Calculated properties

Formula, Space group, Case, Theory, Remark, Result
IGZO, No. 10, "Mn atom occupying a Ga lattice site (Mn_Ga), Ga and Zn ordered in rows, charge +1, spin 3/2, about Cs symmetry, nucleus: Zn with 4 O at 1.96 to 2.04 Å, 3.36 Å from the atom with the most spin, mean of 2 alike", PBEsol on HSE06 geometries, -, eQV_zz/h (⁶⁷Zn) 13.1 MHz; Voronoi spin population of the atom 0.005 electrons
cubic Sc2O3, Ia-3, "As on Sc's site, on the 8a site with 6 O neighbours at a mean 2.12 Å", DFT-HSE06, the host's gap may be too narrow, (0/2+) charge transition level above the VBM 3.01 eV; (0/2+) charge transition level below the CBM 2.71 eV
amorphous oxide with a metal composition of In:Ga:Zn = 3:2:1, -, "Zn atom (bonded to 4 O at 1.89 to 2.02 Å), quenched structure 2, no defects", LAK on r²SCAN geometries, "such values missed their lab check; a learned potential made the glass; the sign means little, as η is near 1", nuclear quadrupole coupling constant C_Q of ⁶⁷Zn 18.2 MHz
CaPtIn2, No. 63, "r2SCAN-relaxed structure, a < c < b", DFT-r2SCAN, -, "ρλ along the a axis at constant λ 15.3 ×10⁻¹⁶ Ω m²; ρ₀λ product along b (constant mean free path approximation) 22.3 ×10⁻¹⁶ Ω m²; ρλ along the c axis at constant λ 12.1 ×10⁻¹⁶ Ω m²; ρλ product (constant mean free path, from the direction-averaged conductivity) 15.5 ×10⁻¹⁶ Ω m²"
zinc-blende Si0.5Ge0.5, -, "Rh atom occupying a Si lattice site (Rh_Si), atomically ordered alloy, defect with charge q = -1", DFT-r2SCAN, "such values missed their lab check; metastable, as the same atoms form a lower defect; one k-point can split like atoms by about 0.3 eV; the frozen core may make Si's shifts 10 to 20% too large", "initial-state Si 2p core-level binding energy shift relative to the pristine crystal, averaged over 2 atoms at 3.7 Å from the defect center (lower value of 2 inequivalent site types at that distance) -0.32 eV; initial-state Si 2p core-level binding energy shift relative to the pristine crystal, averaged over 2 atoms at 3.7 Å from the defect center (higher value of 2 inequivalent site types at that distance) -0.25 eV; Si 2p ΔBE (initial state, defective minus perfect crystal, 2-atom average at 3.9 Å from the defect center) -0.25 eV; Si 2p ΔBE (initial state, defective minus perfect crystal, 2-atom average at 4.0 Å from the defect center) -0.28 eV; initial-state Si 2p core-level binding energy shift relative to the pristine crystal, averaged over 2 atoms at 4.1 Å from the defect center (lower value of 2 inequivalent site types at that distance) -0.46 eV; initial-state Si 2p core-level binding energy shift relative to the pristine crystal, averaged over 2 atoms at 4.1 Å from the defect center (higher value of 2 inequivalent site types at that distance) -0.35 eV"
an As vacancy near the interface of Al2O3 on cation-terminated In0.5Ga0.5As(001), -, "7.9 Å into the In0.5Ga0.5As from interface 2, the lower cation-terminated (001) face of In0.5Ga0.5As against Al2O3, at a site bonded to 2 Ga + 2 In", DFT-HSE06, one site in one model; this method missed its lab check, isotropic 115In hyperfine parameter at the most spin-polarized atom in charge state -2 2019.9 MHz
elementary step SiClOC(CH3)(CHC(CH3)(O))* → acac* + SiCl* over the Ni/Si-terminated NiSi(111) slab, -, acac: acetylacetonate, harmonic transition-state theory on RPBE//rev-vdW-DF2, "the barrier may be too low, as DFT didn't follow the whole path", "decadic logarithm of the forward rate coefficient in s⁻¹ at 200 °C 9.6; decadic logarithm of the forward rate coefficient in s⁻¹ at 300 °C 10.4; decadic logarithm of the forward rate coefficient in s⁻¹ at 400 °C 11.0; log10 of the site-normalized backward rate constant in s⁻¹ at unit coverages, 300 °C 3.5"
"slab model of the tetragonal ZrO2 (101) surface (P42/nmc, free-standing, 5 cation layers)", -, "indices w.r.t. 3.6×3.6×5.2 Å cell, 1×2 in-plane repeat, clean", r²SCAN on r²SCAN+rVV10 geometries, not checked against measurements, surface energy per unit area (mean of both faces) 1.21 J m⁻²; relative energy ΔE referenced to monoclinic P21/c bulk 424.4 meV per cation; parent-crystal ΔE vs. bulk monoclinic (P21/c) 79.8 meV per cation; vacuum-level difference ΔE_vac between the two sides (absolute value) 0.00 eV